Calculated properties

When Na2TlAsSe4 (No. 121) is calculated with HSE06 (remark: doubtful), the hole effective mass (harmonic mean over directions) is 0.771 m_0.

We ran PBEsol on MnPd2Pb (Fm-3m) (on the lattice of MnPd2Sn) (remark: without LO-TO splitting) and found that its highest phonon wavenumber at q = 0 (without LO–TO splitting) is 185 cm-1.

We ran PBEsol on MgZrZn2 (No. 38) and found that its heat of formation is -0.2 eV/atom.

We ran PBEsol on CoSiP2 (C2) and found that its calculated E_g is 0.0 eV.

We ran r2SCAN on TiSe (P63/mmc) (-1% uniaxial strain along [0001]) and found that its D(E) averaged from about 0.2 eV below to about 0.2 eV above E_F is 0.668 states/eV per atom, its Fermi-surface average of v_F is 2.320 10⁵ m/s, its strain energy E_s is 1.104 meV atom⁻¹ and its uniaxial stress (tension positive) is -1.811 GPa.

When double perovskite Ba2ScTaO6 (Fm-3m) is calculated with WC, the atomic volume is 14 Å³ per atom.

We ran r2SCAN on BaPtAl3 (No. 107) (same cell size and shape as BaPtSi3) and found that its D(E) averaged from about 0.2 eV below to about 0.2 eV above E_F is 0.550 states/eV per atom.

We ran WC on MoPdZn2 (No. 123) and found that its D(E) averaged from about 0.2 eV below to about 0.2 eV above E_F is 0.498 states/eV per atom and its Fermi-surface average of v_F is 5.540 10⁵ m/s.